Calculated properties

ordered Hg0.2Cd0.8S (space group I-4), temperature: 600, bands: hse06, doping: 21 by r2SCAN's bands fitted to HSE06's (with spin-orbit coupling) → E_g used (HSE06+SOC, < 0 for band overlap) 1.72 eV
zinc-blende Ge0.5Si0.5, temperature: 600, bands: hse06, doping: 19 by r2SCAN's bands fitted to HSE06's (with spin-orbit coupling) → E_g used (HSE06+SOC, < 0 for band overlap) 1.04 eV
Ag2CdS4Sn (space group Pmn21), temperature: 600, bands: hse06, doping: 19 by r2SCAN's bands fitted to HSE06's (with spin-orbit coupling) → E_g used (HSE06+SOC, < 0 for band overlap) 1.41 eV
Ba2Sb2Zn (space group Ibam), temperature: 600, bands: hse06, doping: 19 by r2SCAN's bands fitted to HSE06's (with spin-orbit coupling) → E_g used (HSE06+SOC, < 0 for band overlap) 0.59 eV
AlBaFO4Sr2 (space group I4/mcm), temperature: 600, bands: hse06, doping: 19 by r2SCAN's bands fitted to HSE06's (with spin-orbit coupling) → E_g used (HSE06+SOC, < 0 for band overlap) 6.12 eV
ordered ZnSe0.75S0.25 (space group I-42m), temperature: 600, bands: hse06, doping: 19 by r2SCAN's bands fitted to HSE06's (with spin-orbit coupling) → E_g used (HSE06+SOC, < 0 for band overlap) 2.56 eV
Ba3CeSe7 (space group Imm2), temperature: 300, bands: hse06, doping: 19 by r2SCAN's bands fitted to HSE06's (with spin-orbit coupling) → E_g used (HSE06+SOC, < 0 for band overlap) 1.58 eV
Al2SiTe (space group I-42d), temperature: 600, bands: hse06, doping: 19 by r2SCAN's bands fitted to HSE06's (with spin-orbit coupling) → E_g used (HSE06+SOC, < 0 for band overlap) 1.47 eV
As2Hg (space group P63/mmc) by r2SCAN's bands fitted to HSE06's (with spin-orbit coupling) → E_g used (HSE06+SOC, < 0 for band overlap) -0.30 eV
chalcopyrite As2CdSi, temperature: 600, bands: hse06, doping: 20 by r2SCAN's bands fitted to HSE06's (with spin-orbit coupling) → E_g used (HSE06+SOC, < 0 for band overlap) 1.64 eV
BeSe2Zn (space group I-42d), temperature: 900, bands: hse06, doping: 19 by r2SCAN's bands fitted to HSE06's (with spin-orbit coupling) → E_g used (HSE06+SOC, < 0 for band overlap) 3.44 eV
As4BeSi2Zn (space group I-4), temperature: 600, bands: hse06, doping: 19 by r2SCAN's bands fitted to HSE06's (with spin-orbit coupling) → E_g used (HSE06+SOC, < 0 for band overlap) 1.66 eV